Simulation summary

With DFT (PBEsol), we obtain for CoCu2Ca2O2S2 (I4/mmm, no. 139) an atomic volume of 14 Å³/atom.

With r2SCAN meta-GGA, we obtain for ZrScNO2 (I212121, no. 24) (at 8 GPa) a calculated direct gap E_g,dir of 2.988 eV.

With vdW-DF-cx, we obtain for ilmenite-type lithium niobate (R-3, no. 148) a hole effective mass m_h* harmonically averaged over directions of 1.769 m0.

Calculations on SnCdMg2O4 (Imm2, no. 44) with DFT (PBEsol) yield an atomic volume of 16 Å³/atom.